DFT results

Hf4Te3Se (C2) / N12-SX (remark: doubtful: it includes the strain energy of another functional's geometry) / energy of mixing from HfSe and HfTe in the I41md structure: 43.32 meV/atom